Simulation summary

Calculations on an O atom (neighbours Ga at 1.88 Å (which has 4 O), Ga at 2.01 Å (5 O), Zn at 2.08 Å (5 O), In at 2.19 Å (6 O)) in amorphous InGaZnO₄ (a-InGaZnO₄) (defect-free quenched configuration #6, spectral broadening 1 eV, measured ZnO peak used as the energy calibration standard) with LAK with a full core hole on r2SCAN geometries (remark: such values missed their lab check; a learned potential made the glass) yield an oxygen K-edge XAS onset (0.25 Mb cross-section threshold) of 532.45 eV, a normalized first moment of the O K-edge XAS spectrum over 528–548 eV of 538.94 eV, a location of the 1st of 3 maxima in the O K-edge absorption cross-section of 534.0 eV, an O K-edge absorption peak energy (2nd of 3 peaks) of 539.0 eV and a photon energy at the 3rd of 3 O K-edge absorption maxima of 542.0 eV.